compound & space group & system & theory & remark & result \\
\hline
Zn14AuHf13O42 & P1 & compare: mixture & PBEsol & - & volume V from the PBE functional revised for solids (PBEsol) 11.47 Å3/atom; E_f (PBEsol) -2.481 eV per atom; largest atomic magnetic moment calculated with the PBEsol functional 0.32 μB \\
Hf8Sc7NdN16 & R-3m, No. 166 & compare: mixture & PBEsol & 4f levels left out & volume V from the PBE functional revised for solids (PBEsol) 11.59 Å3/atom; E_f (PBEsol) -1.983 eV per atom \\